bilayer of MoSiGeN4 (N-Si-N-Mo-N-Ge-N from the bottom) in AbBcBbA CaAbAaC stacking, sites lettered from the bottom, anions in capitals by HSE06-D3(BJ) on r2SCAN+rVV10 geometries (remark: not checked against measurements; sensitive to the layer spacing, which this method didn't relax) → energy relative to AbBcBbA BcCaCcB stacking -7.35 meV per unit cell
bilayer of WSiGeN4 (N-Si-N-W-N-Ge-N from the bottom) in AbBcBbA CaAbAaC stacking, sites lettered from the bottom, anions in capitals by optB86b-vdW (remark: not checked against measurements) → energy relative to AbBcBbA BcCaCcB stacking -5.77 meV per unit cell, interlayer spacing between the facing atomic planes 2.910 Å, electrostatic potential step (vacuum above minus below) -1149.4 mV, interlayer shear mode of rigid layers 15.5 cm-1, interlayer breathing mode of rigid layers 25.6 cm-1
a bilayer of MoSiGeN4 (N-Si-N-Mo-N-Ge-N from the bottom) on WSi2N4 in AbBcBbA AbBcBbA stacking, sites lettered from the bottom, anions in capitals, strained to a common lattice by r2SCAN+rVV10 (remark: not checked against measurements) → energy relative to AbBcBbA BcCaCcB stacking 67.16 meV per unit cell, interlayer spacing between the facing atomic planes 3.501 Å, electrostatic potential step (vacuum above minus below) -579.0 mV
bilayer of MoSiGeN4 (N-Ge-N-Mo-N-Si-N from the bottom) on MoSi2N4 midway between AbBcBbA BcCaCcB and AbBcBbA CaAbAaC stacking, sites lettered from the bottom, anions in capitals, strained to a common lattice by rev-vdW-DF2 (remark: not checked against measurements) → energy relative to AbBcBbA BcCaCcB stacking 14.00 meV per unit cell, interlayer spacing between the facing atomic planes 3.031 Å, electrostatic potential step (vacuum above minus below) 578.6 mV
parallel bilayer of WSi2N4 in AbBcBbA AbBcBbA stacking, at -2% biaxial strain, sites lettered from the bottom, anions in capitals by HSE06-D3(BJ) on r2SCAN+rVV10 geometries (remark: not checked against measurements; sensitive to the layer spacing, which this method didn't relax) → energy relative to AbBcBbA BcCaCcB stacking 84.22 meV per unit cell